Computed values

At the r2SCAN+rVV10 level, the reaction MoF6 → MoF5* + F* at a full inhibitor layer of acetylacetone (enol) (bound by Hacac → C5H7O2* + ½ H2; 3.4 per nm²) on TiN(100) (clean surface) (cell footprint 1.78 nm²) shows a Bader net atomic charge of the reacting Ti at the saddle point of 2.06 e, a Bader net atomic charge of the reacting Mo at the saddle point of 2.56 e and a Bader net atomic charge of the reacting F at the saddle point of -0.72 e.